{"formula": "CuPtLa3", "sg": "P-1, triclinic", "xc": "r2SCAN", "DOS at the Fermi level (SOC included) [per eV per atom]": 0.75, "cohesive energy Ec including the spin-orbit interaction [eV/atom]": 4.65}